Computed values

At the r²SCAN level, the C11b MoSi2(110) / C11b WSi2(110) junction (bottom layer first, strain at most 0.2%, close-packed rows parallel) (remark: an idealized interface) shows an interlayer spacing (between the lower MoSi2 and the upper WSi2) of 2.27 Å, a shortest Si-Si distance (between the lower MoSi2 and the upper WSi2) of 2.63 Å, a min. interfacial d(Si-W) (bottom MoSi2 to top WSi2) of 2.61 angstrom, a min. interfacial d(Mo-Si) (bottom MoSi2 to top WSi2) of 2.60 angstrom and a min. interfacial d(Mo-W) (bottom MoSi2 to top WSi2) of 3.21 angstrom.

At the DD-PBE0 + transition-state theory with r²SCAN prefactors level, interstitial H in amorphous In-Ga-O with an In/Ga atomic ratio of 1/1 (N = 180 atoms, sample 2) (remark: a learned potential made the glass; the activation energy is too high, to judge by measurements) shows a log₁₀ D_q (cm² s⁻¹), q = +1, at 100 °C of -18.9, a log₁₀ D_q (cm² s⁻¹), q = +1, at 200 °C of -15.1, a log₁₀ D_q (cm² s⁻¹), q = +1, at 300 °C of -12.6 and a log₁₀ D_q (cm² s⁻¹), q = +1, at 400 °C of -10.9.